Computed values

Calculations on Y incorporated on the Hf sublattice complexed with Sc incorporated on the Hf sublattice in ferroelectric orthorhombic hafnium oxide with DFT-HSE06 yield a binding energy E_b for E_F = E_v + E_g/2 (positive means attraction) of -0.13 eV and a binding energy E_b for n-type limit, E_F = E_c (positive means attraction) of -0.13 eV.
With DFT-HSE06, we obtain for Zn incorporated on the Al sublattice complexed with C incorporated on the N sublattice in aluminum nitride a binding energy E_b for C_N^{0} + Zn_Al^{0} -> (C_N-Zn_Al)^{0} (positive means attraction) of 1.13 eV, a binding energy E_b for C_N^{0} + Zn_Al^{-} -> (C_N-Zn_Al)^{-} (positive means attraction) of 0.56 eV and a binding energy E_b for C_N^{-} + Zn_Al^{-} -> (C_N-Zn_Al)^{2-} (positive means attraction) of -0.70 eV.
With DFT-HSE06, we obtain for Mn incorporated on the Ga sublattice complexed with Cd incorporated on the Ga sublattice in gallium nitride a binding energy E_b for Cd_Ga^{0} + Mn_Ga^{+} -> (Cd_Ga-Mn_Ga)^{+} (positive means attraction) of 1.14 eV, a binding energy E_b for Cd_Ga^{-} + Mn_Ga^{+} -> (Cd_Ga-Mn_Ga)^{0} (positive means attraction) of 0.76 eV, a binding energy E_b for Cd_Ga^{-} + Mn_Ga^{0} -> (Cd_Ga-Mn_Ga)^{-} (positive means attraction) of 0.33 eV and a binding energy E_b for Cd_Ga^{-} + Mn_Ga^{-} -> (Cd_Ga-Mn_Ga)^{2-} (positive means attraction) of -0.48 eV.
Calculations on Sn incorporated on the Ga sublattice complexed with Mg incorporated on the Zn sublattice in IGZO in P2/m, monoclinic (ordered alloy structure) with DFT-HSE06 yield a binding energy E_b for Mg_Zn^{0} + Sn_Ga^{+} -> (Mg_Zn-Sn_Ga)^{+} (positive means attraction) of -0.01 eV.
Calculations on Ga on Si's site next to Si on C's site in 4H-SiC in P63mc with DFT-HSE06 (remark: Ga_Si–Si_C can rearrange into a lower defect) yield a binding energy E_b for E_F = E_v + E_g/2 (positive means attraction) of -0.21 eV, a binding energy E_b for n-type limit, E_F = E_c (positive means attraction) of -0.21 eV and a binding energy E_b for neutral pair from neutral constituents (positive means attraction) of 0.98 eV.
With DFT-r2SCAN, we obtain for N incorporated on the Se sublattice complexed with Cl incorporated on the Se sublattice in 2H-tungsten diselenide a binding energy E_b for Cl_Se^{+} + N_Se^{-} -> (Cl_Se-N_Se)^{0} (positive means attraction) of 0.73 eV.
Calculations on interstitial H next to interstitial H in α-Al2O3 in R-3c with DFT-r2SCAN yield a binding energy E_b for H_i^{+} + H_i^{+} -> (H_i-H_i)^{2+} (positive means attraction) of 0.26 eV, a binding energy E_b for H_i^{-} + H_i^{+} -> (H_i-H_i)^{0} (positive means attraction) of 3.13 eV and a binding energy E_b for H_i^{-} + H_i^{-} -> (H_i-H_i)^{2-} (positive means attraction) of -0.25 eV.
With DFT-r2SCAN, we obtain for the F interstitial complexed with Hf incorporated on the Si sublattice in alpha-quartz silica (remark: Hf_Si–F_i(+1) can rearrange into a lower defect; Hf_Si–F_i can rearrange into a lower defect; the host may rearrange around Hf_Si–F_i(+1); F_i(+1) can rearrange into a lower defect; F_i can rearrange into a lower defect) a binding energy E_b for Hf_Si^{0} + F_i^{+} -> (Hf_Si-F_i)^{+} (positive means attraction) of 0.67 eV.
Calculations on Si incorporated on the Hf sublattice complexed with Sc incorporated on the Hf sublattice in ordered Hf0.5Zr0.5O2 in Pc, monoclinic (ordered alloy structure) with DFT-r2SCAN (remark: some electrons of Sc_Hf–Si_Hf(-3) may be the host's own; some electrons of Si_Hf(-2) may be the host's own) yield a binding energy E_b for Sc_Hf^{-} + Si_Hf^{2-} -> (Sc_Hf-Si_Hf)^{3-} (positive means attraction) of -0.13 eV.
With DFT-HSE06, we obtain for the H interstitial complexed with Al incorporated on the Zn sublattice in zinc telluride a binding energy E_b for Al_Zn^{+} + H_i^{+} -> (Al_Zn-H_i)^{2+} (positive means attraction) of -0.42 eV and a binding energy E_b for Al_Zn^{+} + H_i^{-} -> (Al_Zn-H_i)^{0} (positive means attraction) of 0.99 eV.
With PBE0, we obtain for the H interstitial complexed with As incorporated on the Ge sublattice in rutile germanium dioxide in P42/mnm, tetragonal a binding energy E_b for As_Ge^{+} + H_i^{+} -> (As_Ge-H_i)^{2+} (positive means attraction) of -0.37 eV and a binding energy E_b for As_Ge^{-} + H_i^{+} -> (As_Ge-H_i)^{0} (positive means attraction) of 0.86 eV.
With DFT-HSE06, we obtain for Si incorporated on the Zr sublattice complexed with Al incorporated on the Zr sublattice in monoclinic zirconia in P21/c, monoclinic a binding energy E_b for Al_Zr^{0} + Si_Zr^{0} -> (Al_Zr-Si_Zr)^{0} (positive means attraction) of 1.00 eV and a binding energy E_b for Al_Zr^{-} + Si_Zr^{0} -> (Al_Zr-Si_Zr)^{-} (positive means attraction) of 0.87 eV.